At the r2SCAN meta-GGA level, orthorhombic Ti$_3$B$_4$ (Immm, #71) shows a density of states within about 0.2 eV of the Fermi energy of 0.311 states/eV per atom.
According to r2SCAN meta-GGA, tetragonal Au$_4$Si (I$\bar{4}$2m, #121) has a density of states within about 0.2 eV of the Fermi energy of 0.102 states/eV per atom.